Calculated properties

crystal & theory & remark & decadic logarithm of the reaction rate constant in cm³ per molecule per second at 100 °C in the high-pressure limit & decadic logarithm of the reaction rate constant in cm³ per molecule per second at 200 °C in the high-pressure limit & decadic logarithm of the reaction rate constant in cm³ per molecule per second at 300 °C in the high-pressure limit & decadic logarithm of the reaction rate constant in cm³ per molecule per second at 400 °C in the high-pressure limit \\
\hline
reaction of WO$_2$Cl$_2$ with HBr to form WO$_2$BrCl and HCl in the gas phase & transition-state theory with Eckart tunneling on PW6B95-D3(BJ)//ωB97X-D3(BJ) & the same calculation in ωB97M-V missed its lab check on rates & -21.0 & -19.4 & -18.3 & -17.5 \\